## (41-53) twin boundary of MoP in its WC-type structure
r2SCAN meta-GGA results
remark: not checked against measurements
separation work: 2.68 J m-2

## the Σ13 (431)[-111] symmetric tilt grain boundary in diamond-cubic C
DFT (PBEsol) results
remark: not checked against measurements
separation work: 7.74 J m-2

## Mo/C/Mo sandwich with bcc (110) leads and an C coverage of 7.1 atoms/nm², bottom-to-top order, close-packed directions parallel
DFT (PBEsol) results
remark: the same calculation in r2SCAN missed its lab check; an idealized interface
work of separation at the weakest cut: 5.66 J m-2

## Σ75 (7-51)[11-2] symmetric tilt grain boundary in fcc Cu
DFT (PBEsol) results
remark: not checked against measurements
separation work: 3.27 J m-2

## Σ3 (112)[1-10] symmetric tilt grain boundary in rock-salt HfN
RPBE results
remark: not checked against measurements
separation work: 2.54 J m-2

## Σ57 (871)[-111] symmetric tilt grain boundary in fcc Ir
RPBE results
remark: not checked against measurements
separation work: 3.84 J m-2

## Σ33 (225)[1-10] symmetric tilt grain boundary in diamond-cubic Si
HSE06 hybrid DFT results
remark: not checked against measurements
separation work: 2.58 J m-2

## asymmetric Σ3 (11-1)/(-1-15) tilt boundary about [1-10] in face-centred cubic rhodium
RPBE results
remark: not checked against measurements
separation work: 2.90 J m-2